trigonal Al3Sc9O2 (P-3m1, #164) / DFT-r2SCAN / adhesion work on the Mg(0001) surface (r2SCAN meta-GGA) 1.87 J/m2 / r2SCAN interface energy with Mg(0001) 0.10 J/m2 / adhesion-to-cohesion ratio for contact with magnesium (0001) at the r²SCAN level 1.528